## baddeleyite-type HfO$_2$, hafnium-site indium (In$_{\mathrm{Hf}}$), charge +1, spin 1, about C1 symmetry, nucleus: Hf with 7 O at 2.07 to 2.19 Å, 3.7 Å from the atom with the most spin
HSE results
remark: a lower, rearranged state exists; the isotropic part lacks core polarization
isotropic hyperfine coupling constant of ¹⁷⁷Hf: -11.3 MHz
axial part (A∥ − A$_{iso}$)/2 of the ¹⁷⁷Hf hyperfine tensor: 0.37 MHz